First-principles data

Q: What does SOGGA give for Pt$_{Pd}$ (4-fold site) in Co$_{3}$Pd$_{2}$CuSe$_{8}$ (R3m) (substitution level 1/4) (remark: doubtful: it includes the strain energy of another functional's geometry)?
A: The substitutional energy is 0.31 eV.

Q: What does HSE06+D3 give for a sheet of CuC$_{2}$NH$_{2}$Br (P-1) (number of layers: 2)?
A: The calculated E$_{gap}$ is 2.03 eV.